Computed values

At the harmonic transition-state theory on RPBE//rev-vdW-DF2 level, the reaction Rh(acac)(cod)* → Rh(acac)* + cod* on Rh(211) precovered with 1.1 acac per nm² (1.78 nm² cell, acac: acetylacetonate, cod: 1,5-cyclooctadiene) (remark: the barrier may be far too high, as the path may not begin at the reactant's lowest pose; close to its periodic image, so may depend on the cell's size; DFT didn't follow the whole path; may be too fast, as any rise to the separated fragments isn't counted; the reactant is unbound in this method, so this means little) shows a log10 of the forward rate constant in s⁻¹ at 200 °C of 3.3, a log10 of the forward rate constant in s⁻¹ at 300 °C of 5.1 and a log10 of the forward rate constant in s⁻¹ at 400 °C of 6.3.
According to r2SCAN molecular dynamics, a primary knock-on phosphorus atom in InP (F-43m) (one 10.9 eV recoil event along [0.75 0.4 1] in a 144-atom cell at 0 K, 4-fold coordinated by In, launched 54° from the vector to a bonded neighbour, initial line of flight passing 1.4 Å from the P atom 3.9 Å ahead) (remark: may be off, as a trajectory didn't conserve energy well) has a distance of the primary knock-on atom (PKA) from its initial position at 4.05 fs of 0.33 Å, a distance of the primary knock-on atom (PKA) from its initial position at 5.44 fs of 0.44 Å, a distance of the primary knock-on atom (PKA) from its initial position at 8.3 fs of 0.67 Å, a distance of the primary knock-on atom (PKA) from its initial position at 11.28 fs of 0.89 Å, a distance of the primary knock-on atom (PKA) from its initial position at 17.62 fs of 1.33 Å and a distance of the primary knock-on atom (PKA) from its initial position at 26.07 fs of 1.88 Å.